According to LAK on r2SCAN geometries, an O atom (bonded to 3 Ga; 3.82 Å from the defect) at an O vacancy holding two H (charge +2; as one H on metal and a hydroxyl; the missing O was bonded to 2 In and 1 Zn; nearest metals In at 2.0 Å, In at 2.3 Å, Zn at 2.7 Å, Ga at 3.4 Å and Ga at 3.6 Å) in amorphous InGaZnO₄ (a-InGaZnO₄) (remark: such values missed their lab check; a learned potential made the glass; the structure isn't a minimum in HSE06) has a quadrupole coupling C_Q of ¹⁷O of 4.58 MHz.